Computed values

MnCo5Zn6 [Cmmm]
functional: optPBE-vdW
density of states within about 0.4 eV of the Fermi level: 0.986 states/eV per atom
spin polarisation near the Fermi level: -45.55 %
largest spin moment on one atom: 3.125 μB

YSc2In2N5 [Immm]
functional: LAK
remark: doubtful: it includes the strain energy of another functional's geometry
energy relative to the Imm2 order: 9.031 meV/atom

ZnPb3O4 [Amm2]
functional: DFT (r2SCAN)
hole mass (harmonic mean over directions): 1.708 m_e
median energy of the optical transitions: 4.855 eV

Ba2CuO3 [Immm], uniaxial strain ∥ [010]: -2.4%
functional: DFT (r2SCAN)
longest distance from Cu to its first shell of neighbours: 2.008 Å
mean transverse strain: 0.724 %

Mo2CrTiN4 [P-3m1]
functional: hybrid DFT (HSE06)
bulk modulus: 335 GPa

scheelite-type barium molybdate(VI)
functional: DFT (r2SCAN)
energy of formation: -2.80 eV per atom
measured: formation enthalpy = -373.8 kcal/mol (298 K)

Sn4Ge5Si5 [R3m], -2% (0001) biaxial strain
functional: vdW-DF2
volume: 27.2 Å³ per atom

CsNa2P [R-3m], using the CsNa2As cell parameters
functional: hybrid DFT (HSE06)
calculated band gap: 0.79 eV